* free-standing HfO2 slab (parent phase: monoclinic P21/c, orientation: (-111), cation layers: 6), Ca-doped in the first subsurface cation layer, 1 Ca on Hf sites and 1 oxygen vacancy per 44 Å², unpassivated: r2SCAN on r2SCAN+rVV10 geometries (remark: not checked against measurements; includes a move of the O vacancy to the surface) dopant solution energy per Ca atom, rock-salt CaO consumed and monoclinic HfO2 released 0.656 eV per Ca, doping-induced change in the vacuum level difference (dopant-side surface minus opposite surface) -0.74 eV
* freestanding (001)-oriented ZrO2 thin film 6 cation layers thick, cut from the ferroelectric orthorhombic Pca2_1 phase, polar axis along c, 1×2 supercell (53 Å²) with 2 OH⁻ adsorbed on the positive surface and 2 H⁺ on the negative surface, 1 Ca substituting for Zr and 1 oxygen vacancy, dopants in the outermost cation layer of the negative polar surface: PBEsol on r2SCAN+rVV10 geometries (remark: not checked against measurements; includes a lasting rearrangement of the host) dopant solution energy per Ca atom, rock-salt CaO consumed and monoclinic ZrO2 released -0.880 eV per Ca
* freestanding (001)-oriented Hf0.5Zr0.5O2 thin film 6 cation layers thick, cut from the ferroelectric orthorhombic Pca2_1 phase, polar axis ∥ c, Hf–Zr alternating planes, 1×2 cell, 2(OH⁻ on +P face + H⁺ on −P face), 1 Ca on Hf and 1 V_O per 53 Å² cell, dopants away from both surfaces in the middle layers: PBEsol on r2SCAN+rVV10 geometries (remark: not checked against measurements; includes a rearrangement of a face) dopant solution energy per Ca atom, rock-salt CaO consumed and monoclinic HfO2 released -0.034 eV per Ca